| Formula | Space group | System | Method | Formation energy [eV atom⁻¹] | experimental value |
|---|---|---|---|---|---|
| CoThBr6 | R-3, No. 148 | - | r2SCAN+U | -1.43 | - |
| ZrCl3 | Pmmn, No. 59 | - | PBE0 | -1.96 | ZrCl3 (phase not stated): formation enthalpy = -179 kcal/mol (single crystal, 298.15 K) |
| MnNbBr6 | Pnnm, No. 58 | - | r2SCAN+U+rVV10 | -1.09 | - |
| Ni3PtGa4 | R3, No. 146 | - | DFT (r2SCAN) | -0.46 | - |
| CuMoF8 | I-4m2, No. 119 | - | r2SCAN+U | -2.28 | - |
| CdAu2SiTe4 | I-4, No. 82 | - | r2SCAN+rVV10 | -0.10 | - |
| (SBr3)(SO3Cl) | P-1 | - | PBE+D3 | -0.55 | - |
| Rb4CdAs2 | R-3m, No. 166 | - | r2SCAN+rVV10 | -0.52 | - |
| VO2 | Pbca, No. 61 | - | DFT (r2SCAN) | -2.64 | V2O4 (P21/c): formation enthalpy = -342 kcal/mol (298 K) |
| In3Cr4F12 | R-3m | - | r2SCAN+U | -2.44 | - |
| NbS2Br2 | C2/m, No. 12 | - | DFT (PBE) | -0.87 | - |
| CoNiH2 | P4/mmm, No. 123 | spin-unpolarized | DFT (r2SCAN) | 0.15 | - |
| Rb2TlAlF6 | Fm-3m | - | hybrid DFT (HSE06) | -3.04 | - |
| La2Ni6Zn11 | R32, No. 155 | - | DFT (r2SCAN) | -0.29 | - |
| Mn3CrO8 | P1, No. 1 | - | DFT (r2SCAN) | -2.02 | - |
| NaLiBe2N2 | Aea2 | - | r2SCAN+rVV10 | -0.87 | - |
| BaSrCu5O8 | Pmmm, No. 47 | - | DFT (r2SCAN) | -1.34 | - |
| CoBrCl | Cc | - | DFT (r2SCAN) | -0.81 | - |
| CaMn2F6 | Immm, No. 71 | - | DFT (r2SCAN) | -3.31 | - |
| Ti3N | Imma, No. 74 | - | DFT (r2SCAN) | -1.02 | - |
| LiMgBN2 | I-4m2, No. 119 | - | r2SCANh | -1.08 | - |
| InGaS2 | R3m | - | r2SCAN+rVV10 | -0.70 | - |
| TlTeBrCl6 | P3m1 | - | r2SCAN+rVV10 | -0.76 | - |
| Ta3CN | P3m1, No. 156 | - | r2SCAN+rVV10 | -0.88 | - |